Calculations on P substituting for Si at the (211) twin boundary in C11b WSi2 (substituting for Si 2.0 Å from the boundary plane, one solute atom per 0.85 nm²) with r2SCAN (remark: not checked against measurements) yield a solute segregation energy, referenced to a substitutional site in bulk WSi$_{2}$ (negative values favour segregation) of -0.04 eV.